Calculated properties

When S incorporated on the O sublattice paired with C incorporated on the Si sublattice in quartz (silicon(IV) oxide) in No. 154 (ground-state configuration in each charge state) is calculated with HSE (remark: the supercell may bias an open shell's anisotropy; its two charges lie on unlike sites or axes; not checked against measurements), the (+1/0) charge transition level above the VBM at -1.5% hydrostatic volume change is 2.047 eV, the (+1/0) charge transition level above the VBM at +1.5% hydrostatic volume change is 2.090 eV, the defect level E(+1/0) − E_v, (001) biaxial strain of -2% is 2.028 eV, the CTL (+1/0) from the valence band edge at -1% strain, [100] uniaxial loading, most favourable orientation is 2.065 eV and the CTL (+1/0) from the valence band edge at +1% strain, [100] uniaxial loading, most favourable orientation is 2.098 eV.
When N on O's site next to N on O's site in alpha-quartz GeO2 in P3121 (in its lowest form at each charge) is calculated with HSE (remark: the pair may not be bound; its two charges lie on unlike sites or axes; not checked against measurements), the (0/-2) charge transition level above the VBM at -1.5% hydrostatic volume change is 4.310 eV, the (0/-2) charge transition level above the VBM at +1.5% hydrostatic volume change is 4.214 eV, the defect level E(0/-2) − E_v, (001) biaxial strain of -2% is 4.376 eV, the defect level E(0/-2) − E_v, (001) biaxial strain of +2% is 4.113 eV, the CTL (0/-2) from the valence band edge at -1% strain, [100] uniaxial loading, most favourable orientation is 4.325 eV and the CTL (0/-2) from the valence band edge at +1% strain, [100] uniaxial loading, most favourable orientation is 4.271 eV.
We ran HSE on a substitutional Fe dopant in cubic diamond (carbon) (ground-state configuration in each charge state) and found that its (0/-1) charge transition level above the VBM at -1.5% hydrostatic volume change is 4.030 eV, its (0/-1) charge transition level above the VBM at +1.5% hydrostatic volume change is 3.956 eV, its ε(0/-1) − E_VBM at -2% (001) biaxial strain, lowest-energy orientation is 3.815 eV, its ε(0/-1) − E_VBM at +2% (001) biaxial strain, lowest-energy orientation is 3.518 eV and its CTL (0/-1) from the valence band edge at -1% strain, [110] uniaxial loading, most favourable orientation is 3.922 eV.
We ran HSE on Y incorporated on the Zr sublattice paired with N incorporated on the O sublattice in zircon (ZrSiO4) (ground-state configuration in each charge state) (remark: the pair may not be bound; the supercell may bias an open shell's anisotropy; not checked against measurements) and found that its (0/-1) charge transition level above the VBM at -1.5% hydrostatic volume change is 1.996 eV, its (0/-1) charge transition level above the VBM at +1.5% hydrostatic volume change is 1.987 eV, its defect level E(0/-1) − E_v, (001) biaxial strain of -2% is 1.992 eV, its defect level E(0/-1) − E_v, (001) biaxial strain of +2% is 1.982 eV, its CTL (0/-1) from the valence band edge at -1% strain, [100] uniaxial loading, most favourable orientation is 2.004 eV and its CTL (0/-1) from the valence band edge at +1% strain, [100] uniaxial loading, most favourable orientation is 2.005 eV.
We ran HSE on P incorporated on the Si sublattice paired with Mg incorporated on the Si sublattice in β-trisilicon tetranitride (ground-state configuration in each charge state) (remark: the supercell may bias an open shell's anisotropy; not checked against measurements) and found that its (+1/0) charge transition level above the VBM at -1.5% hydrostatic volume change is 0.085 eV, its (+1/0) charge transition level above the VBM at +1.5% hydrostatic volume change is 0.096 eV, its defect level E(+1/0) − E_v, (001) biaxial strain of -2% is 0.063 eV, its defect level E(+1/0) − E_v, (001) biaxial strain of +2% is 0.119 eV, its CTL (+1/0) from the valence band edge at -1% strain, [100] uniaxial loading, most favourable orientation is 0.079 eV and its CTL (+1/0) from the valence band edge at +1% strain, [100] uniaxial loading, most favourable orientation is 0.086 eV.
We ran HSE on Mg on Ga's site next to a vacancy of As in zinc-blende GaAs in F-43m (in its lowest form at each charge) and found that its (0/-1) charge transition level above the VBM at -1.5% hydrostatic volume change is 1.010 eV, its ε(0/-1) − E_VBM at -2% (001) biaxial strain, lowest-energy orientation is 0.735 eV and its CTL (0/-1) from the valence band edge at -1% strain, [110] uniaxial loading, most favourable orientation is 0.960 eV.
We ran HSE on Ca incorporated on the Al sublattice paired with C incorporated on the Al sublattice in α-aluminum(III) oxide (ground-state configuration in each charge state) (remark: the supercell may bias an open shell's anisotropy; not checked against measurements) and found that its (-1/-2) charge transition level above the VBM at -1.5% hydrostatic volume change is 5.448 eV, its (-1/-2) charge transition level above the VBM at +1.5% hydrostatic volume change is 5.333 eV, its defect level E(-1/-2) − E_v, (001) biaxial strain of +2% is 5.086 eV, its CTL (-1/-2) from the valence band edge at -1% strain, [100] uniaxial loading, most favourable orientation is 5.366 eV and its CTL (-1/-2) from the valence band edge at +1% strain, [100] uniaxial loading, most favourable orientation is 5.317 eV.
When Sc incorporated on the Zr sublattice paired with N incorporated on the O sublattice in m-zirconium(IV) oxide (ground-state configuration in each charge state) is calculated with HSE (remark: the spin is unsure; the supercell may bias an open shell's anisotropy; not checked against measurements), the (+2/+1) charge transition level above the VBM at -1.5% hydrostatic volume change is 1.851 eV, the (+2/+1) charge transition level above the VBM at +1.5% hydrostatic volume change is 1.855 eV, the defect level E(+2/+1) − E_v, (001) biaxial strain of -2% is 1.915 eV, the defect level E(+2/+1) − E_v, (001) biaxial strain of +2% is 1.854 eV, the CTL (+2/+1) referenced to the valence band edge at -1% strain, uniaxial loading along [100] is 1.847 eV and the CTL (+2/+1) referenced to the valence band edge at +1% strain, uniaxial loading along [100] is 1.836 eV.
We ran HSE on a substitutional Te dopant paired with a substitutional Bi dopant in diamond cubic elemental silicon in No. 227 (ground-state configuration in each charge state) (remark: the pair may not be bound) and found that its (+3/+1) charge transition level above the VBM at -1.5% hydrostatic volume change is 0.078 eV, its (+3/+1) charge transition level above the VBM at +1.5% hydrostatic volume change is 0.103 eV, its CTL (+3/+1) from the valence band edge at -1% strain, [110] uniaxial loading, most favourable orientation is 0.005 eV and its CTL (+3/+1) from the valence band edge at +1% strain, [110] uniaxial loading, most favourable orientation is 0.049 eV.
We ran HSE on a Cd vacancy paired with Cl incorporated on the Te sublattice in zinc-blende cadmium(II) telluride in No. 216 (ground-state configuration in each charge state) (remark: not checked against measurements) and found that its (+1/-1) charge transition level above the VBM at -1.5% hydrostatic volume change is 0.278 eV, its (+1/-1) charge transition level above the VBM at +1.5% hydrostatic volume change is 0.374 eV, its ε(+1/-1) − E_VBM at -2% (001) biaxial strain, lowest-energy orientation is 0.280 eV, its ε(+1/-1) − E_VBM at +2% (001) biaxial strain, lowest-energy orientation is 0.305 eV, its CTL (+1/-1) from the valence band edge at -1% strain, [110] uniaxial loading, most favourable orientation is 0.296 eV and its CTL (+1/-1) from the valence band edge at +1% strain, [110] uniaxial loading, most favourable orientation is 0.319 eV.
When a H interstitial paired with a Si-on-C antisite defect in 4H-carborundum (ground-state configuration in each charge state) is calculated with HSE (remark: not checked against measurements), the (+1/-1) charge transition level above the VBM at -1.5% hydrostatic volume change is 1.871 eV, the (+1/-1) charge transition level above the VBM at +1.5% hydrostatic volume change is 1.815 eV, the defect level E(+1/-1) − E_v, (001) biaxial strain of -2% is 1.820 eV, the defect level E(+1/-1) − E_v, (001) biaxial strain of +2% is 1.693 eV, the CTL (+1/-1) from the valence band edge at -1% strain, [100] uniaxial loading, most favourable orientation is 1.787 eV and the CTL (+1/-1) from the valence band edge at +1% strain, [100] uniaxial loading, most favourable orientation is 1.794 eV.
When Ag on Ga's site in zinc-blende GaP in F-43m (in its lowest form at each charge) is calculated with HSE (remark: the spin is unsure; not checked against measurements), the (0/-1) charge transition level above the VBM at -1.5% hydrostatic volume change is 0.437 eV, the (0/-1) charge transition level above the VBM at +1.5% hydrostatic volume change is 0.439 eV, the ε(0/-1) − E_VBM at -2% (001) biaxial strain, lowest-energy orientation is 0.426 eV, the ε(0/-1) − E_VBM at +2% (001) biaxial strain, lowest-energy orientation is 0.255 eV, the CTL (0/-1) from the valence band edge at -1% strain, [110] uniaxial loading, most favourable orientation is 0.347 eV and the CTL (0/-1) from the valence band edge at +1% strain, [110] uniaxial loading, most favourable orientation is 0.432 eV.
We ran HSE on an Al vacancy paired with O incorporated on the As sublattice in zinc-blende aluminium arsenide in No. 216 (ground-state configuration in each charge state) (remark: the spin is unsure; not checked against measurements) and found that its (0/-1) charge transition level above the VBM at -1.5% hydrostatic volume change is 0.701 eV, its (0/-1) charge transition level above the VBM at +1.5% hydrostatic volume change is 0.725 eV, its ε(0/-1) − E_VBM at +2% (001) biaxial strain, lowest-energy orientation is 0.573 eV, its CTL (0/-1) from the valence band edge at -1% strain, [110] uniaxial loading, most favourable orientation is 0.646 eV and its CTL (0/-1) from the valence band edge at +1% strain, [110] uniaxial loading, most favourable orientation is 0.699 eV.
When a H interstitial paired with Ga incorporated on the Mg sublattice in rock-salt magnesium monoxide (ground-state configuration in each charge state) is calculated with HSE (remark: not checked against measurements), the (0/-2) charge transition level above the VBM at -1.5% hydrostatic volume change is 6.353 eV, the (0/-2) charge transition level above the VBM at +1.5% hydrostatic volume change is 6.129 eV, the ε(0/-2) − E_VBM at -2% (001) biaxial strain, lowest-energy orientation is 6.418 eV, the CTL (0/-2) from the valence band edge at -1% strain, [110] uniaxial loading, most favourable orientation is 6.265 eV and the CTL (0/-2) from the valence band edge at +1% strain, [110] uniaxial loading, most favourable orientation is 6.157 eV.
We ran HSE on Zn incorporated on the Ga sublattice paired with F incorporated on the O sublattice in beta-gallium sesquioxide (ground-state configuration in each charge state) (remark: the supercell may bias an open shell's anisotropy; not checked against measurements) and found that its (+1/0) charge transition level above the VBM at -1.5% hydrostatic volume change is 0.526 eV, its (+1/0) charge transition level above the VBM at +1.5% hydrostatic volume change is 0.588 eV, its defect level E(+1/0) − E_v, (001) biaxial strain of -2% is 0.434 eV, its defect level E(+1/0) − E_v, (001) biaxial strain of +2% is 0.627 eV, its CTL (+1/0) referenced to the valence band edge at -1% strain, uniaxial loading along [100] is 0.514 eV and its CTL (+1/0) referenced to the valence band edge at +1% strain, uniaxial loading along [100] is 0.600 eV.
We ran HSE on Ta incorporated on the Hf sublattice paired with Sn incorporated on the Hf sublattice in monoclinic hafnium(IV) oxide (ground-state configuration in each charge state) (remark: its two charges lie on unlike sites or axes; not checked against measurements) and found that its (+1/-1) charge transition level above the VBM at -1.5% hydrostatic volume change is 4.424 eV, its (+1/-1) charge transition level above the VBM at +1.5% hydrostatic volume change is 4.163 eV, its defect level E(+1/-1) − E_v, (001) biaxial strain of -2% is 4.523 eV, its defect level E(+1/-1) − E_v, (001) biaxial strain of +2% is 4.014 eV, its CTL (+1/-1) referenced to the valence band edge at -1% strain, uniaxial loading along [100] is 4.357 eV and its CTL (+1/-1) referenced to the valence band edge at +1% strain, uniaxial loading along [100] is 4.211 eV.
We ran HSE on a H interstitial paired with Al incorporated on the Si sublattice in zircon-type hafnium(IV) silicate (ground-state configuration in each charge state) (remark: the supercell may bias an open shell's anisotropy; not checked against measurements) and found that its (+1/0) charge transition level above the VBM at -1.5% hydrostatic volume change is 0.261 eV, its (+1/0) charge transition level above the VBM at +1.5% hydrostatic volume change is 0.282 eV, its defect level E(+1/0) − E_v, (001) biaxial strain of -2% is 0.253 eV, its defect level E(+1/0) − E_v, (001) biaxial strain of +2% is 0.281 eV, its CTL (+1/0) from the valence band edge at -1% strain, [100] uniaxial loading, most favourable orientation is 0.238 eV and its CTL (+1/0) from the valence band edge at +1% strain, [100] uniaxial loading, most favourable orientation is 0.246 eV.
We ran HSE on Be on Al's site next to Ca on Al's site in wurtzite AlN in P63mc (in its lowest form at each charge) (remark: not checked against measurements) and found that its (0/-1) charge transition level above the VBM at -1.5% hydrostatic volume change is 1.052 eV, its (0/-1) charge transition level above the VBM at +1.5% hydrostatic volume change is 1.009 eV, its defect level E(0/-1) − E_v, (001) biaxial strain of -2% is 1.385 eV, its defect level E(0/-1) − E_v, (001) biaxial strain of +2% is 0.742 eV, its CTL (0/-1) from the valence band edge at -1% strain, [100] uniaxial loading, most favourable orientation is 1.174 eV and its CTL (0/-1) from the valence band edge at +1% strain, [100] uniaxial loading, most favourable orientation is 1.020 eV.
We ran HSE on a B vacancy paired with Be incorporated on the B sublattice in cubic boron monoarsenide (ground-state configuration in each charge state) (remark: the spin is unsure; the pair may not be bound; not checked against measurements) and found that its (-1/-2) charge transition level above the VBM at -1.5% hydrostatic volume change is 1.054 eV, its (-1/-2) charge transition level above the VBM at +1.5% hydrostatic volume change is 1.066 eV, its ε(-1/-2) − E_VBM at -2% (001) biaxial strain, lowest-energy orientation is 1.064 eV, its ε(-1/-2) − E_VBM at +2% (001) biaxial strain, lowest-energy orientation is 0.893 eV, its CTL (-1/-2) from the valence band edge at -1% strain, [110] uniaxial loading, most favourable orientation is 0.957 eV and its CTL (-1/-2) from the valence band edge at +1% strain, [110] uniaxial loading, most favourable orientation is 0.993 eV.